- α-alane (AlH3), (11-20) face, 11.0 Å thick film: DFT (PBE) E_vac − E_CBM 4.50 eV
- TaWS4 (Cm), ultrathin sheet, thickness 1 layer: vdW-DF-cx E_vac − E_CBM 5.74 eV
- HfZrO4 (P21), (100) surface, 15.3 Å film: DFT (PBEsol) E_vac − E_CBM 3.86 eV
- SnS, ultrathin sheet: DFT (PBEsol) E_vac − E_CBM 3.17 eV